Simulation summary

Within r2SCAN+U, Y2CrVO8 (F222) is found to have a depth of the opposite-spin VBM below the overall VBM of 2.03 eV and a width of the fully spin-polarized energy window above the CBM of 0.69 eV.

MnNbSe4 (C2/m) was studied in r2SCAN+rVV10, where its saturation magnetization equals 0.34 T and its spin polarization at the Fermi level equals 64 %.

CsHgIn₂Br₈ (R3̄) was studied in r2SCAN+rVV10, where its volume equals 35 A^3/atom.

Within r²SCAN, NiPdPtCu (P4mm) is found to have a free-carrier plasma frequency of 6.12 eV, an RMS Fermi velocity of 5.00 ×10⁵ m/s, a ρλ of 8.63 ×10⁻¹⁶ Ω m², a smallest intraband plasma frequency of 5.79 eV, a plasma frequency along the direction where it is highest of 6.29 eV and a ρ × λ (best axis) of 7.78 ×10⁻¹⁶ Ω m².

Within r²SCAN, HfNb₂AlC₂ (P6₃/mmc) is found to have a d_NN(Nb–C) of 2.18 Å, a d_NN(Hf–C) of 2.30 Å and a d_NN(Nb–Al) of 2.87 Å.

ZrTi₂Ni₃PdAs₄ (Pm) was studied in r²SCAN, where its d_NN(Ni–As) equals 2.35 Å, its d_NN(Pd–As) equals 2.43 Å, its d_NN(Ti–As) equals 2.60 Å and its d_NN(Zr–As) equals 2.60 Å.

Within r2SCAN shifted to the HSE06 gap, BaCaCuF₆ (Imma) is found to have a static refractive index n(0) of 1.48, a high-frequency relative permittivity of 2.18, a refractive index at a wavelength of 589 nm of 1.48, a double refraction at long wavelengths of 0.049, a birefringence Δn at 589 nm of 0.051 and a constringence of 94.

Within r²SCAN, SrAg₂Al₂ (I4/mmm) is found to have an absorptive part of the interband relative permittivity at 3 eV of 5.2 and an absorptive part of the interband relative permittivity at 5 eV of 4.4.

ScHfSb₂ (R3̄m) was studied in r²SCAN, where its Re ε_r at 633 nm wavelength equals 7.4 and its ε″(633 nm) equals 13.

La₃RuPt₂Sn₃ (P6̄2m) was studied in r²SCAN, where its reflectance at 450 nm equals 45 %, its reflectance at 550 nm equals 45 %, its reflectance at 633 nm equals 51 % and its reflectance at 650 nm equals 52 %.

C₆H₆BrClKNO₃S (P2₁/c) was studied in r2SCAN+rVV10, where its E_f equals -0.4 eV/atom.

Within r²SCAN, ZrMoGe (Pnma) is found to have a n(Zr 4d) per atom summed over filled states of 3.1, an occupied Zr 4d band center relative to the Fermi level of -2.43 eV, a n(Mo 4d) per atom summed over filled states of 5.3, an occupied Mo 4d band center relative to the Fermi level of -2.61 eV, a n(Ge 4s) per atom summed over filled states of 1.3 and an occupied Ge 4s band center relative to the Fermi level of -9.67 eV.

Y₂IrPdIn₄ (Amm2) was studied in r²SCAN, where its maximum ρλ over the transport axes equals 19.6 ×10⁻¹⁶ Ω m².

Within r²SCAN, Rh₂IrPt (P4/mmm) is found to have an E_f of -0.1 eV/atom.

Mg6AgIn5 (Cmmm) was studied in r²SCAN, where its CIELAB lightness L* equals 93, its CIE a* equals -2, its b* equals -1 and its C* (CIELAB color) equals 2.

Within r²SCAN, YCoAl₄ (Pmma) is found to have a volume-normalized absorption cross section of a small nanosphere in water (400–700 nm) of 11 μm²/μm³ and a volume-normalized absorption cross section of a small nanosphere in water (700–1350 nm) of 2.8 μm²/μm³.